When B3 Cd1 O6 Rb1 (C2/c, monoclinic) is calculated with r2SCAN, the elastic tensor component C44 is 8.0 GPa, the elastic tensor component C55 is 12.6 GPa, the elastic tensor component C66 is 20.2 GPa, the elastic tensor component C15 is -20.1 GPa, the elastic tensor component C25 is -5.3 GPa and the elastic tensor component C35 is 1.6 GPa.

When yttrium cobalt phosphide (YCoP) (P6₃/mmc, hexagonal) is calculated with r2SCAN, the elastic tensor component C11 is 253 GPa, the elastic tensor component C12 is 124 GPa, the elastic tensor component C13 is 73.7 GPa, the elastic tensor component C33 is 173 GPa and the elastic tensor component C44 is 63.0 GPa.